Computed values

According to r²SCAN, ordered CsK0.5Rb0.5Te3 in Cm has an isotropic shear modulus μ (Hill approximation) of 7.26 GPa, a Young's modulus (Voigt–Reuss–Hill average) of 18.30 GPa, a VRH Poisson's ratio of 0.259, a longitudinal wave velocity of the polycrystalline aggregate of 2.257 km/s and a transverse sound velocity v_t of the polycrystalline aggregate of 1.286 km/s.
At the GGA-PBEsol level, La2Pd2Au3 in C2/m (+1.5% biaxial strain in the (010) plane, other dimensions held) shows a theoretical band gap of 0.00 eV.
At the rev-vdW-DF2 level, InCuBi2O2S2 in P-4m2 shows a density of states within about 0.2 eV of the Fermi energy of 0.261 states/eV per atom.
At the MACE-MPA-0 (machine-learned potential) level, Ba2Al2P2O in I4/mmm shows a formation enthalpy of -1.15 eV per atom.
According to r²SCAN+D3(BJ)+SOC, Sn2H6Cl5SeTa in Cmc21 (remark: doubtful: it includes the strain energy of another functional's geometry) has a formation enthalpy of -0.57 eV per atom.
At the AM05 level, RbCrSe2 in R-3m (two-up, two-down spin sequence) shows a magnetization M of 0.00 μ_B/atom.
According to GGA-PBEsol, Mn6SSeTe4 in P3m1 has a V/N of 27.7 Å³/atom.
According to BLYP, TaGe in Immm has a density of states within about 0.2 eV of the Fermi energy of 0.239 states/eV per atom and a mean Fermi velocity ⟨v_F⟩ of 3.907 10⁵ m/s.